Compound; Space group; Method; Remark; Result
beta-brass (CuZn); Pm-3m; RPBE; not checked against measurements; squared Drude plasma energy 89.3 eV²
face-centered cubic iridium; -; r2SCAN+SOC; not checked against measurements; squared Drude plasma energy 102 eV²
Mg (magnesium); I4/mmm, No. 139; r2SCAN meta-GGA; "not checked against measurements; in this method it relaxed into a higher symmetry; the lattice has imaginary phonons at 295 K in one or more functionals"; "squared Drude plasma energy (along a) 77.8 eV²; squared Drude plasma energy (along c) 77.7 eV²"
ruthenium antimonide RuSb; Pnma, No. 62; RPBE; not checked against measurements; "squared Drude plasma energy (along a) 8.02 eV²; squared Drude plasma energy (along b) 18.3 eV²; squared Drude plasma energy (along c) 10.9 eV²"